hydroxylated α-Al2O3(1-102) surface with 4.1 terminal and 4.1 bridging OH groups per nm², surface O atom (bonded to H and Al, and to Al of the adsorbate; accepting an H bond from O; level with the adsorbate-free surface's top heavy atom) beside reacted AlMe3 (split into C2H6Al (on Al and O) and CH3 (on Al)), coverage 0.82 per nm² / r2SCAN on r2SCAN+rVV10 geometries (remark: other products may be lower) / ground-state partial charge on O from Bader analysis -1.48 e / final-state partial charge on O from Bader analysis, including the charge of the core hole -0.89 e
AlN, O-Y pair (O_N–Y_Al), charge -1, atom: O with 3 Al at 1.76 to 1.93 Å and 1 Y at 2.18 Å, part of the defect / r²SCAN / ground-state q_Bader(O) -1.72 e
alpha-quartz O2Si, B-Mg pair (B_Si–Mg_Si), charge -1 / r²SCAN / Bader atomic charge at a single O site (distance to defect centre: 1.5 Å) -0.81 e / Bader atomic charge at a single O site (distance to defect centre: 2.4 Å) -1.60 e / Bader atomic charge at a single O site (distance to defect centre: 2.5 Å) -1.61 e / q_Bader(O) for one atom 2.6 Å from the defect center (lower of 2 distinct values at this distance) -1.58 e / q_Bader(O) for one atom 2.6 Å from the defect center (higher of 2 distinct values at this distance) -0.87 e / Bader atomic charge at a single O site (distance to defect centre: 2.9 Å) -1.61 e
amorphous HfO2 with 6.7 OH groups/nm², surface O atom (bonded to 2 H and Hf; donating an H bond to O; 0.1 Å below the adsorbate-free surface's top heavy atom) beside reacted SiMeCl3 (split into CH3Cl2Si (on O) and Cl (on Hf)), coverage 0.84 per nm² / r2SCAN on r2SCAN+rVV10 geometries (remark: one small patch, and a learned potential made the glass; other products may be lower) / ground-state partial charge on O from Bader analysis -1.32 e / final-state partial charge on O from Bader analysis, including the charge of the core hole -0.84 e
bare monoclinic ZrO2(-111), O atom (bonded to H and C, and to Zr of the surface; donating an H bond to O) of intact adsorbed CF3COOH, coverage 0.75 per nm² / r2SCAN on r2SCAN+rVV10 geometries (remark: at best metastable, as a reacted form is lower; a bond of the surface opens) / ground-state partial charge on O from Bader analysis -1.22 e / final-state partial charge on O from Bader analysis, including the charge of the core hole -0.78 e / screening electrons gained by the adsorbate with the core hole (Bader count, which overstates charge transfer) 0.30
rhombohedral perovskite AlLaO3, Sr-Sr pair (Sr_La–Sr_La), charge 0, atom: O with 1 O at 1.54 Å, 1 Al at 1.85 Å, 1 Sr at 2.37 Å and 1 La at 2.43 Å, 2.4 Å from the defect / r²SCAN / ground-state q_Bader(O) -0.83 e
tetragonal O3SrTi in I4/mcm, Re-for-Ti substitution, charge +3 / r²SCAN / avg. Bader charge (6 O sites, 1.9 Å from defect center) -1.16 e / avg. Bader charge (8 Sr sites, 3.5 Å from defect center) 1.64 e / Bader atomic charge at a single Ti site (distance to defect centre: 4.0 Å) 2.29 e / avg. Bader charge (2 O sites, 4.3 Å from defect center) -1.29 e / Bader atomic charge at a single Ti site (distance to defect centre: 5.5 Å) 2.31 e
hexagonal La2O3 in P-3m1, Si-Sr pair (Si_La–Sr_La), charge -2, atom: O with 1 Si at 1.71 Å, 2 La at 2.50 to 2.57 Å and 1 Sr at 2.75 Å, 1.7 Å from the defect / r²SCAN / ground-state q_Bader(O) -1.56 e / O Bader charge variation ΔQ with respect to the perfect lattice -0.20 e
Al(111) (clean surface), O atom (bonded to C and Si; O-C 1.44 Å, O-Si 1.61 Å; one of 2 alike) of intact adsorbed Si(OEt)4, coverage 0.91 per nm² / r2SCAN on r2SCAN+rVV10 geometries / ground-state partial charge on O from Bader analysis -1.39 e
OZn, Cu-Ga pair (Cu_Zn–Ga_Zn), charge 0, atom: O with 1 Ga at 1.88 Å and 3 Zn at 2.01 to 2.03 Å, 1.9 Å from the defect / r²SCAN / ground-state q_Bader(O) -1.29 e / O Bader charge variation ΔQ with respect to the perfect lattice -0.02 e
Ir in Fm-3m, decohesion at a (111) layer of interstitial oxygen atoms, 3.91 O per nm² or 1 per 4 primitive cells of the plane, neutral cell, cut between atomic planes 2.22 Å apart, with O in the crystal before cleaving / r²SCAN / O Bader charge -0.95 e / d_min(O-Ir) 1.924 Å / out-of-plane expansion at the sheet 0.34 Å
α-OSn, In-vacancy pair (In_Sn–Va_O), charge +1, atom: O with 3 Sn at 2.15 to 2.26 Å and 1 In at 2.41 Å, 2.4 Å from the defect / r²SCAN / ground-state q_Bader(O) -1.31 e / O Bader charge variation ΔQ with respect to the perfect lattice 0.01 e
cubic O3Sc2, Zr-H pair (Zr_Sc–H_i), charge 0, on the Sc site with 6 O at 2.08 to 2.16 Å / r²SCAN / Bader atomic charge at a single O site (distance to defect centre: 3.0 Å) -1.37 e / avg. Bader charge (3 O sites, 3.2 Å from defect center) -1.37 e / Bader atomic charge at a single Sc site (distance to defect centre: 3.3 Å) 2.07 e / Bader atomic charge at a single Sc site (distance to defect centre: 3.6 Å) 2.08 e / Bader atomic charge at a single Sc site (distance to defect centre: 4.2 Å) 2.08 e / Bader atomic charge at a single Sc site (distance to defect centre: 5.1 Å) 2.08 e
(2×2)-O/Ru(0001) (0.25 ML, hcp hollow), surface O atom (bonded to 3 Ru, and to Hf of the adsorbate; 0.1 Å above the adsorbate-free surface's top heavy atom) beside intact adsorbed Hf(NEtMe)4, coverage 0.57 per nm² / r2SCAN on r2SCAN+rVV10 geometries / ground-state partial charge on O from Bader analysis -1.07 e / final-state partial charge on O from Bader analysis, including the charge of the core hole -0.75 e
β-Ga2O3 in C2/m, Se on O's site, charge +2, on the O site with 3 Ga at 1.84 to 1.94 Å / r²SCAN / Bader atomic charge at a single O site (distance to defect centre: 1.9 Å) -1.11 e / q_Bader(Ga) for one atom 2.4 Å from the defect center (lower of 2 distinct values at this distance) 1.79 e / q_Bader(Ga) for one atom 2.4 Å from the defect center (higher of 2 distinct values at this distance) 1.89 e / Bader atomic charge at a single Ga site (distance to defect centre: 2.7 Å) 1.92 e / Bader atomic charge at a single O site (distance to defect centre: 2.8 Å) -1.29 e / avg. Bader charge (2 O sites, 2.9 Å from defect center) -1.29 e
Cl-terminated Si(100)-(2×1) (one Cl per dimer atom), O atom (bonded to 2 Si of the surface) of reacted SOCl2 (split into Cl2S (with no bond to the surface) and O (on Si)), coverage 0.85 per nm² / r2SCAN on r2SCAN+rVV10 geometries (remark: other products may be lower) / ground-state partial charge on O from Bader analysis -1.62 e / final-state partial charge on O from Bader analysis, including the charge of the core hole -0.95 e / screening electrons gained by the adsorbate with the core hole (Bader count, which overstates charge transfer) 0.30
OH/H-terminated Si0.5Ge0.5(100) (OH on Si and H on Ge of each dimer, alternating sides along the row), O atom (in C5H13AlO; bonded to C and Al, and to Si of the surface) of reacted AlMe2(OiPr) (turned into C5H14AlO2 (with OH from the slab, on Si)), coverage 0.82 per nm² / r2SCAN on r2SCAN+rVV10 geometries (remark: one random arrangement of the alloy; other products may be lower) / ground-state partial charge on O from Bader analysis -1.45 e / final-state partial charge on O from Bader analysis, including the charge of the core hole -0.88 e / screening electrons gained by the adsorbate with the core hole (Bader count, which overstates charge transfer) 0.21
fluorinated bixbyite Y2O3(111) slab with 3.1 bridge-site F atoms per nm² of surface, O atom (in ClMoO2; bonded to Mo, and to Y of the surface) of reacted MoO2Cl2 (split into ClMoO2 (on O and Y) and Cl (on Y)), coverage 0.52 per nm² / r2SCAN on r2SCAN+rVV10 geometries (remark: other products may be lower; less sure, as electrons probably drifted into a level that the hole pulls down) / final-state partial charge on O from Bader analysis, including the charge of the core hole -0.58 e / screening electrons gained by the adsorbate with the core hole (Bader count, which overstates charge transfer) 0.35
fluorinated bixbyite In2O3(111) slab with 3.4 bridge-site F atoms per nm² of surface, surface O atom (bonded to H and 3 In; donating an H bond to O; 0.9 Å below the adsorbate-free surface's top heavy atom) beside reacted acetylacetone (enol) (split into C5H7O2 (on In) and H (on O)), coverage 0.56 per nm² / r2SCAN on r2SCAN+rVV10 geometries (remark: other products may be lower) / ground-state partial charge on O from Bader analysis -1.32 e / final-state partial charge on O from Bader analysis, including the charge of the core hole -0.88 e
additional O atom in a-Ru50Zr50, in one cell, at the highest saddle of the easiest endless path, with nearby atoms Zr 2.07, Ru 2.11, Zr 2.19, Ru 2.34 Å away / r²SCAN (remark: a learned potential made the glass) / net Bader charge of the oxygen atom -1.28 e / approximate V̄_O per atom 7.6 Å^3 / displacement of the most displaced host atom (Ru) 0.81 Å
O4SiZr in I41/amd, P-vacancy pair (P_Si–Va_Zr), charge -3, atom: O with 1 Si at 1.59 Å and 1 Zr at 2.06 Å, 2.2 Å from the defect / r²SCAN / ground-state q_Bader(O) -1.44 e / O Bader charge variation ΔQ with respect to the perfect lattice 0.04 e
amorphous HfO2 between Ti3AlC(001) electrodes, added O atom (bonded to 6 Ti at 2.06 to 2.15 Å; 2.0 Å into the electrode from the electrode's outer plane) at O on C's site (2.0 Å into the electrode from the electrode's outer plane) in a stack / r²SCAN (remark: one small model of the interface; the stack's own moments are left out) / Bader partial charge q of oxygen (ground state) -1.54 e
TiC in Fm-3m, O trapped at a vacancy of C, O next to 6 Ti / r²SCAN / O Bader charge -1.39 e / O Bader volume 10.8 Å^3
germanium (100) surface (2×1) whose dimers each carry one hydrogen atom and one OH group, with all the groups on the same side of the row, O atom (in HO4Ru; bonded to H and Ru; accepting an H bond from O) of reacted RuO4 (turned into HO4Ru (with H from the slab, on Ge)), coverage 0.78 per nm² / r2SCAN on r2SCAN+rVV10 geometries (remark: other products may be lower) / ground-state partial charge on O from Bader analysis -1.11 e / final-state partial charge on O from Bader analysis, including the charge of the core hole -0.74 e / screening electrons gained by the adsorbate with the core hole (Bader count, which overstates charge transfer) 0.27
GaAs(110) (clean surface), O atom (bonded to H and O) of intact adsorbed H2O2, coverage 0.74 per nm² / r2SCAN on r2SCAN+rVV10 geometries (remark: at best metastable, as a reacted form is lower) / ground-state partial charge on O from Bader analysis -0.57 e
MgO, Ga-H pair (Ga_Mg–H_i), charge -2, atom: O with 5 Mg at 1.90 to 2.24 Å and 1 Ga at 2.32 Å, 2.1 Å from the defect / r²SCAN / ground-state q_Bader(O) -1.62 e / O Bader charge variation ΔQ with respect to the perfect lattice 0.05 e
Mo(110) (clean surface), O atom (bonded to H and Si, and to Mo of the surface) of intact adsorbed SiMe3(OH), coverage 0.89 per nm² / r2SCAN on r2SCAN+rVV10 geometries / ground-state partial charge on O from Bader analysis -1.49 e / final-state partial charge on O from Bader analysis, including the charge of the core hole -1.06 e / screening electrons gained by the adsorbate with the core hole (Bader count, which overstates charge transfer) 0.47